Simulation summary

Q: What does PBE force theorem, Monte Carlo give for PdMnK2Cl6 (P2_1/c, monoclinic) (transition: Néel)?
A: The Néel temperature T_N from force-theorem exchange parameters is 317 K.

Measurements on NaF (NaCl structure, Fm-3m) find a shear modulus of 31.16 GPa (polycrystal, 298 K, Voigt-Reuss-Hill average of single-crystal constants, from single-crystal elastic constants). Measurements on NaF (cubic, Fm-3m) find a Young's modulus of 77 GPa (polycrystal, 293 K).
Task: estimate the r2SCAN+rVV10 result for NaF (I41md).
Answer: rigidity modulus 30 GPa and Young's modulus 77 GPa

Task: estimate the r2SCAN+U result for FeGeO3(OH) (Pm).
Answer: formation energy from the elements -1.6 eV per atom

Task: estimate the r2SCAN+rVV10 result for PtRb2Br5 (P4/mmm, tetragonal).
Answer: formation energy from the elements -1.2 eV per atom

Task: estimate the r2SCAN+rVV10 result for CsNb3O2N4 (Immm).
Answer: ρ 5.20 g/cm3, formation energy ΔEcp relative to the most competing phases 34 meV atom⁻¹ and cohesive energy (E_coh) 6.24 eV per atom

Task: estimate the r2SCAN+D4 result for SOF7B (R3m, rhombohedral).
Answer: ρ 2.52 g/cm3 and formation energy ΔEcp relative to the most competing phases 91 meV atom⁻¹

Task: estimate the r2SCAN meta-GGA result for TcLa2O5 (P2_1/m, monoclinic).
Answer: theoretical band gap Eg 1.6 eV

Q: What does r2SCAN meta-GGA give for MnNbB4 (Pbam, orthorhombic) (remark: the magnetic order is undecided)?
A: The net magnetization is 0.0 μ_B/atom.

Q: What does DFT-LDA give for Co2LaAs2 (I4/mmm, tetragonal)?
A: The formation energy from the elements is -0.8 eV per atom.

Q: What does r2SCAN+U give for FeSi2O6H (C2, monoclinic) (remark: the magnetic order is undecided)?
A: The maximum local magnetic moment is 4.06 Bohr magnetons, the saturation magnetization is 0.51 T and the energy gain of the FM state over the most stable alternative spin configuration is 0.0 meV per magnetic atom.

Q: What does r2SCAN meta-GGA give for ZrCsTe2 (P6_3/mmc, hexagonal)?
A: The net magnetization is 0.0 μ_B/atom.

Task: estimate the r2SCAN meta-GGA result for YEuBrF4 (I4/mmm, tetragonal).
Answer: ρ 5.07 g/cm3, formation energy ΔEcp relative to the most competing phases 56 meV atom⁻¹ and cohesive energy (E_coh) 5.51 eV per atom